Computed values

- Al(CH3)Cl2* → AlCl2* + CH3* on Al-terminated Al3Ti(110): RPBE//rev-vdW-DF2 activation energy from the adsorbed reactant 0.37 eV, Ea,app (from the gas-phase reactant) -0.57 eV
- H-transfer step from adsorbed CH2CC to the Ru(10-15) surface, CH2CC* → CHCC* + H*: r²SCAN+rVV10//rev-vdW-DF2 (remark: the same calculation in rev-vdW-DF2 missed its lab check) activation energy from the adsorbed reactant 0.86 eV
- reaction EtCpH* → (EtCp)* + H* on Al/Co-terminated CoAl(110), EtCpH: 1-ethylcyclopentadiene: optB88-vdW//rev-vdW-DF2 (remark: the same calculation in rev-vdW-DF2 missed its lab check) activation energy from the adsorbed reactant 0.59 eV, Ea,app (from the gas-phase reactant) -1.24 eV
- CHCHC* → CHC* + CH* on Si-terminated Mo3Si(110): r²SCAN+rVV10//rev-vdW-DF2 (remark: the same calculation in rev-vdW-DF2 missed its lab check) activation energy from the adsorbed reactant 1.84 eV
- the reaction CH3C(C)O* → CH3CO* + C* on Co(0001): rev-vdW-DF2 (remark: this method missed its lab check) activation energy from the adsorbed reactant 0.78 eV
- reaction Ir(C2H4)(acac)* → Ir(acac)* + C2H4* on Ir(211), acac: acetylacetonate: RPBE//rev-vdW-DF2 (remark: DFT didn't follow the whole path) activation energy from the adsorbed reactant 0.37 eV
- the reaction Mo(HF)NF4* → MoNF4* + HF* on Mo/N-terminated β-Mo2N(001): rev-vdW-DF2 (remark: this method missed its lab check) activation energy from the adsorbed reactant 0.26 eV
- COOH* → CO* + OH* on Ni/Si-terminated NiSi(111): r²SCAN+rVV10//rev-vdW-DF2 (remark: the same calculation in rev-vdW-DF2 missed its lab check) activation energy from the adsorbed reactant 0.69 eV
- the reaction SiH3Cl* → SiH3* + Cl* on Si-terminated ZrSi2(021) (axes c < a < b): RPBE//rev-vdW-DF2 (remark: DFT didn't follow the whole path) activation energy from the adsorbed reactant 0.21 eV, Ea,app (from the gas-phase reactant) 0.26 eV
- scission of SiHF2* into SiHF* and F* on Si-terminated MnP-type RhSi(011) (cell axes ordered b < a < c): r²SCAN+rVV10//rev-vdW-DF2 (remark: the same calculation in rev-vdW-DF2 missed its lab check) activation energy from the adsorbed reactant 0.29 eV
- CH3CHCHC* dissociation to CH2CHCHC* + H* on the RhAl(110) surface exposing both Al and Rh: optB88-vdW//rev-vdW-DF2 (remark: the same calculation in rev-vdW-DF2 missed its lab check; the barrier may be far too high, as the path may not begin at the reactant's lowest pose) activation energy from the adsorbed reactant 0.85 eV
- elementary step cyclo[C(C)CHCHCHCH]* → cyclo[C(C)CCHCHCH]* + H* on the Rh(111) surface: optB88-vdW//rev-vdW-DF2 (remark: the same calculation in rev-vdW-DF2 missed its lab check) activation energy from the adsorbed reactant 1.13 eV
- the reaction Al(acac)Cl2* → AlCl2* + acac* on Al/Sc-terminated Al3Sc(111), acac: acetylacetonate: RPBE//rev-vdW-DF2 activation energy from the adsorbed reactant 0.55 eV, Ea,app (from the gas-phase reactant) 0.65 eV
- SiH3SiHSiH3(ads) → SiH3SiH(ads) + SiH3(ads) on hexagonal MoSi2(10-11) (Si termination): RPBE//rev-vdW-DF2 (remark: a lower path, on which other bonds change too, may exist; the barrier may be far too high, as the path may not begin at the reactant's lowest pose) activation energy from the adsorbed reactant 0.46 eV
- the reaction Mo(acac)2* → Mo(CH3C(O)CC(CH3)O)(acac)* + H* on Mo(110), acac: acetylacetonate: r²SCAN+rVV10//rev-vdW-DF2 (remark: the same calculation in rev-vdW-DF2 missed its lab check) activation energy from the adsorbed reactant 1.31 eV
- reaction AlCpI* → Al(Cp)* + I* on Al-terminated Al3Ta(110): RPBE//rev-vdW-DF2 activation energy from the adsorbed reactant 0.18 eV
- reaction cyclo[CH(SiCl)CHCHCHCH]* → cyclo[CH(Si)CHCHCHCH]* + Cl* on Si-terminated CoSi2(111): optB88-vdW//rev-vdW-DF2 (remark: the same calculation in rev-vdW-DF2 missed its lab check) activation energy from the adsorbed reactant 0.70 eV
- SiF3CH3* → CH3* + SiF3* on Si-terminated NiSi2(111): r²SCAN+rVV10//rev-vdW-DF2 (remark: the same calculation in rev-vdW-DF2 missed its lab check) activation energy from the adsorbed reactant 1.83 eV, Ea,app (from the gas-phase reactant) 1.52 eV
- TiSi(210) surface reaction SiBr2CH3* → SiBrCH3* + Br* (Si-terminated slab, cell edges b < c < a): rev-vdW-DF2 (remark: this method missed its lab check) activation energy from the adsorbed reactant 0.08 eV
- F-transfer step from adsorbed CHC(O)CF2O to the Cu(111) surface, CHC(O)CF2O* → CHC(O)CFO* + F*: rev-vdW-DF2 (remark: this method missed its lab check) activation energy from the adsorbed reactant 0.15 eV
- reaction Cu(cod)* → Cu(cyclo[CCH2CH2CHCHCH2CH2CH])* + H* on Al-terminated θ-CuAl2(001), cod: 1,5-cyclooctadiene: rev-vdW-DF2 (remark: this method missed its lab check) activation energy from the adsorbed reactant 1.08 eV
- SiHBr3_ads → SiBr3_ads + H_ads on silicon-terminated tetragonal WSi2(112): RPBE//rev-vdW-DF2 (remark: the reactant is unbound in this method, so this means little) activation energy from the adsorbed reactant 0.52 eV
- surface reaction C2H4(ads) → CH2CH(ads) + H(ads) on ScSi(010) with mixed Sc/Si termination (c < a < b): rev-vdW-DF2 (remark: this method missed its lab check) activation energy from the adsorbed reactant 0.90 eV, Ea,app (from the gas-phase reactant) -0.02 eV
- reaction Ti(N(CH3)2)(Cp)* → Ti(Cp)* + N(CH3)2* on Si/Ti-terminated C54-TiSi2(131) (axes a < b < c): optB88-vdW//rev-vdW-DF2 (remark: the same calculation in rev-vdW-DF2 missed its lab check) activation energy from the adsorbed reactant 1.36 eV
- the reaction CH2CH* → CH2* + CH* on Si-terminated PtSi(011) (axes b < a < c): optB88-vdW//rev-vdW-DF2 (remark: the same calculation in rev-vdW-DF2 missed its lab check) activation energy from the adsorbed reactant 2.19 eV
- Si2Cl6(ads) → 2 SiCl3(ads) on IrSi(011) (Si termination, cell axes b < a < c): rev-vdW-DF2 (remark: this method missed its lab check; only an estimate, as no saddle converged) activation energy from the adsorbed reactant 0.77 eV, Ea,app (from the gas-phase reactant) 0.21 eV
- the reaction Al(CH3)3* → Al(CH3)2* + CH3* on Al-terminated RuAl(100): r²SCAN+rVV10//rev-vdW-DF2 (remark: the same calculation in rev-vdW-DF2 missed its lab check) activation energy from the adsorbed reactant 1.13 eV, Ea,app (from the gas-phase reactant) -0.58 eV
- CH2OH* → CH2* + OH* on Si-terminated TaSi2(10-12): RPBE//rev-vdW-DF2 activation energy from the adsorbed reactant 0.78 eV
- H-transfer step from adsorbed BHCl to the W(110) surface, BHCl* → BCl* + H*: RPBE//rev-vdW-DF2 activation energy from the adsorbed reactant 0.14 eV
- CoSi(100), Co/Si-terminated: cyclo[CH(SiCl2)CHCHCHCH]* → cyclo[CH(SiCl)CHCHCHCH]* + Cl*: optB88-vdW//rev-vdW-DF2 (remark: the same calculation in rev-vdW-DF2 missed its lab check) activation energy from the adsorbed reactant 0.29 eV